Calculated properties

PBEsol+D3 gives Sn2GeSiO8 in I-4 (-0.75% biaxial strain in the (100) plane) (remark: doubtful) a directionally averaged hole effective mass (harmonic mean) of 7.620 m_e.
r2SCAN gives tetragonal BTO (-0.8% uniaxial strain along [001]) (remark: doubtful) a directionally averaged hole effective mass (harmonic mean) of 1.264 m_e.
PBE predicts that In₄Ga₄P₅As₃ in Cm (remark: doubtful: the gap is so narrow that the bands may be inverted) has a directionally averaged hole effective mass (harmonic mean) of 0.067 m_e.
r2SCAN predicts that Ba₃Zr₂SnO₉ (barium zirconium tin oxide) in Cmmm (remark: doubtful) has a directionally averaged hole effective mass (harmonic mean) of 1.238 m_e.
optB88-vdW gives Sr2NF in R-3m (remark: doubtful) a directionally averaged hole effective mass (harmonic mean) of 2.824 m_e.
PBEsol predicts that Cs₂LiVS₄ (cesium lithium vanadium sulfide) in Fddd has a directionally averaged hole effective mass (harmonic mean) of 2.054 m_e.
PBE predicts that AgTaO3 in Pm-3m (-3% biaxial strain in the (001) plane) has a directionally averaged hole effective mass (harmonic mean) of 0.826 m_e.
r2SCAN gives MgHgIn₄S₈ (magnesium mercury indium sulfide) in F4̄3m (+3% biaxial strain in the (110) plane) a directionally averaged hole effective mass (harmonic mean) of 0.985 m_e, an E_strain of 15.77 meV atom⁻¹ and a mean biaxial stress (tension positive) of 3.568 GPa.